{"formula": "bare AlAs(110)", "case": "reaction Te(C2H5)2(g) → TeC2H5* + C2H5* (dissociative adsorption; TeC2H5 goes to the As atom and C2H5 to the Al atom) at two bonded surface atoms (bare Al and bare As), computational cell spanning 1.36 nm^2", "xc": "r2SCAN+rVV10", "length of the newly formed Te–As bond in the product [Å]": 2.63, "length of the newly formed C–Al bond in the product [Å]": 1.97}